SnCd3Pb4Se8 in Pm, neutral tin self-interstitial, 32-atom cell, μi = μi(pure element) | r2SCAN (remark: doubtful: a label or description may not fit the structure that was computed) | E_f: 2.18 eV
Zn4SrGe3 in P4/mmm, neutral vacant strontium site, 32-atom cell, μi = μi(pure element) | r²SCAN+SOC (remark: doubtful: it includes the strain energy of another functional's geometry) | E_f: 2.84 eV
Pt8Sb in I4/mmm, neutral vacant platinum site (next to 10 Pt and 2 Sb), 27-atom supercell, Sb-rich conditions | PET-OMat-S (machine-learned potential) | E_f: 0.19 eV
AlGa5N6 in C222, neutral vacant nitrogen site (next to 1 Al and 3 Ga), 24-atom cell, μi = μi(pure element) | PBEsol | E_f: 4.01 eV